a single gas-phase pair of neutral Be and Mn atoms (lowest electronic state found, relative to the separate atoms) was studied in scalar-relativistic MP2 (remark: not checked against measurements), where its interaction energy (0.1 Å apart) equals 7327.6 eV, its interaction energy (0.125 Å apart) equals 5143.3 eV, its interaction energy (0.15 Å apart) equals 3788.7 eV, its interaction energy (0.2 Å apart) equals 2223.1 eV, its interaction energy (0.25 Å apart) equals 1384.7 eV and its interaction energy (0.3 Å apart) equals 903.8 eV.

a single gas-phase pair of neutral H and Cd atoms (lowest electronic state found, relative to the separate atoms) was studied in scalar-relativistic Hartree-Fock (remark: not checked against measurements), where its interaction energy (1.2 Å apart) equals 2.896 eV, its interaction energy (1.3 Å apart) equals 1.386 eV, its interaction energy (1.4 Å apart) equals 0.425 eV and its interaction energy (1.5 Å apart) equals -0.159 eV.

a single gas-phase pair of neutral Ti and Te atoms (lowest electronic state found, relative to the separate atoms) was studied in scalar-relativistic r²SCAN (remark: not checked against measurements), where its interaction energy (0.6 Å apart) equals 1060.9 eV, its interaction energy (0.7 Å apart) equals 620.9 eV, its interaction energy (0.8 Å apart) equals 389.5 eV and its interaction energy (0.9 Å apart) equals 257.2 eV.

a single gas-phase pair of neutral Cr and Bi atoms (lowest electronic state found, relative to the separate atoms) was studied in scalar-relativistic Hartree-Fock (remark: not checked against measurements; lacks spin-orbit coupling, which matters here), where its interaction energy (1.8 Å apart) equals 10.05 eV, its interaction energy (2 Å apart) equals 4.648 eV, its interaction energy (2.2 Å apart) equals 1.989 eV and its interaction energy (2.4 Å apart) equals 0.700 eV.

Within scalar-relativistic MP2, a single gas-phase pair of neutral Na and I atoms (lowest electronic state found, relative to the separate atoms) (remark: not checked against measurements) is found to have an interaction energy (0.6 Å apart) of 657.5 eV, an interaction energy (0.7 Å apart) of 410.2 eV, an interaction energy (0.8 Å apart) of 255.6 eV, an interaction energy (0.9 Å apart) of 158.6 eV, an interaction energy (1 Å apart) of 100.0 eV and an interaction energy (1.1 Å apart) of 64.88 eV.

an isolated system of two neutral zirconium atoms (lowest electronic state found, relative to the separate atoms) was studied in scalar-relativistic Hartree-Fock (remark: not checked against measurements), where its interaction energy (1.4 Å apart) equals 35.20 eV, its interaction energy (1.5 Å apart) equals 22.47 eV, its interaction energy (1.6 Å apart) equals 14.20 eV, its interaction energy (1.8 Å apart) equals 5.518 eV, its interaction energy (2 Å apart) equals 2.193 eV and its interaction energy (2.2 Å apart) equals 1.193 eV.

a single gas-phase pair of neutral V and Pb atoms (lowest electronic state found, relative to the separate atoms) was studied in scalar-relativistic ωB97M-V (remark: not checked against measurements), where its interaction energy (0.7 Å apart) equals 777.4 eV, its interaction energy (0.8 Å apart) equals 465.3 eV and its interaction energy (0.9 Å apart) equals 292.2 eV.

Within scalar-relativistic LDA, an isolated pair of neutral N and Ne atoms (lowest electronic state found, relative to the separate atoms) (remark: not checked against measurements) is found to have an interaction energy (0.07 Å apart) of 9165.5 eV, an interaction energy (0.1 Å apart) of 5461.7 eV, an interaction energy (0.125 Å apart) of 3831.2 eV, an interaction energy (0.15 Å apart) of 2812.8 eV, an interaction energy (0.2 Å apart) of 1679.4 eV and an interaction energy (0.25 Å apart) of 1108.2 eV.

a single gas-phase pair of neutral Si and Sr atoms (lowest electronic state found, relative to the separate atoms) was studied in scalar-relativistic Hartree-Fock (remark: not checked against measurements), where its interaction energy (1.1 Å apart) equals 81.71 eV, its interaction energy (1.2 Å apart) equals 55.60 eV, its interaction energy (1.3 Å apart) equals 37.97 eV, its interaction energy (1.4 Å apart) equals 26.24 eV, its interaction energy (1.5 Å apart) equals 18.46 eV and its interaction energy (1.6 Å apart) equals 13.27 eV.

a single gas-phase pair of neutral V and Ir atoms (lowest electronic state found, relative to the separate atoms) was studied in scalar-relativistic PBE0 (remark: not checked against measurements; lacks spin-orbit coupling, which matters here), where its interaction energy (1 Å apart) equals 132.7 eV, its interaction energy (1.1 Å apart) equals 78.27 eV, its interaction energy (1.2 Å apart) equals 44.95 eV, its interaction energy (1.3 Å apart) equals 24.44 eV, its interaction energy (1.4 Å apart) equals 12.14 eV and its interaction energy (1.5 Å apart) equals 4.889 eV.

a single gas-phase pair of neutral P and Tc atoms (lowest electronic state found, relative to the separate atoms) was studied in scalar-relativistic Hartree-Fock (remark: not checked against measurements), where its interaction energy (1.1 Å apart) equals 70.18 eV, its interaction energy (1.2 Å apart) equals 45.31 eV, its interaction energy (1.3 Å apart) equals 28.98 eV, its interaction energy (1.4 Å apart) equals 18.50 eV, its interaction energy (1.5 Å apart) equals 11.67 eV and its interaction energy (1.6 Å apart) equals 7.286 eV.

an isolated pair of neutral Al and In atoms (lowest electronic state found, relative to the separate atoms) was studied in scalar-relativistic PBE0 (remark: not checked against measurements), where its interaction energy (0.2 Å apart) equals 11307.3 eV, its interaction energy (0.25 Å apart) equals 6955.4 eV, its interaction energy (0.3 Å apart) equals 4612.2 eV, its interaction energy (0.35 Å apart) equals 3214.9 eV, its interaction energy (0.4 Å apart) equals 2274.6 eV and its interaction energy (0.45 Å apart) equals 1633.1 eV.